Computed values

single Al adatom on the Cu(111) surface by RPBE (remark: the same calculation in r2SCAN+rVV10 missed its lab check on metal adatoms) → atomic adsorption energy with respect to the isolated atom (negative means binding) -2.638 eV